Calculated properties

Q: What does r2SCAN give for HfFe$_2$Pt$_5$ (#123)?
A: The first-step sulfur uptake by weight of starting material is 12.7 %.

Q: What does r2SCAN give for Fe$_2$Pt$_5$Al (#65)?
A: The first-step sulfur uptake by weight of starting material is 2.9 %.

Q: What does r2SCAN give for NiPdAs (#129)?
A: The first-step sulfur uptake by weight of starting material is 4.5 %.